Calculations on GaPSe4 (P-42c) (0.5 GPa) with HSE06+D3 yield a V/N of 28 Å³/atom.